DFT results

compound & space group & case & theory & remark & result \\
\hline
Hf$_2$AlNaO$_6$ & P4/mmm & - & r²SCAN & doubtful & direction-averaged hole mass m$_h$ (harmonic mean) 1.930 m₀ \\
ordered Cd$_{0.5}$Zn$_{0.5}$Sn$_{0.5}$Ge$_{0.5}$O$_3$ & R3 & - & GGA-PBE & - & direction-averaged hole mass m$_h$ (harmonic mean) 2.463 m₀ \\
SnTiBiNaO$_6$ & R3 & uniaxially strained by -3% along [11$\bar{2}$0], zero transverse strain & GGA-PBEsol & doubtful & direction-averaged hole mass m$_h$ (harmonic mean) 1.525 m₀ \\
Ge2N2O & Cmc21 & -0.5% biaxial strain in the (001) plane & GGA-PBEsol & - & direction-averaged hole mass m$_h$ (harmonic mean) 1.503 m₀; energy difference ΔE with respect to the unstrained lattice 0.474 meV per atom; mean in-plane stress σ$_∥$ (positive = tensile) -0.948 GPa \\
ordered Sc$_{0.75}$In$_{0.25}$N & Pm$\bar{3}$m & -2.4% (001) biaxial strain, out-of-plane dimension fixed & mBJ & - & direction-averaged hole mass m$_h$ (harmonic mean) 0.577 m₀ \\
ordered MgGe$_{0.5}$Si$_{0.5}$O$_3$ & R3 & - & GGA-PBEsol & - & direction-averaged hole mass m$_h$ (harmonic mean) 2.182 m₀ \\
HfSi$_2$GeO$_8$ & P$\bar{1}$ & under 12 GPa & GGA-PBEsol & - & direction-averaged hole mass m$_h$ (harmonic mean) 1.518 m₀ \\
antifluorite Li$_2$Te & - & - & r²SCAN & - & direction-averaged hole mass m$_h$ (harmonic mean) 0.499 m₀ \\
Al$_2$BN$_3$ & P6$_3$mc & under 4 GPa & GGA-PBEsol & - & direction-averaged hole mass m$_h$ (harmonic mean) 0.814 m₀ \\
ordered Ba$_{0.5}$Sr$_{0.5}$Hf$_{0.5}$Ti$_{0.5}$O$_3$ & F$\bar{4}$3m & - & SCAN & doubtful & direction-averaged hole mass m$_h$ (harmonic mean) 1.230 m₀ \\
BaSc2HfO6 & P4/mmm & - & GGA-PBE & doubtful & direction-averaged hole mass m$_h$ (harmonic mean) 1.068 m₀ \\
InCu$_2$ScO$_4$ & C2/m & - & r²SCAN & doubtful & direction-averaged hole mass m$_h$ (harmonic mean) 3.533 m₀ \\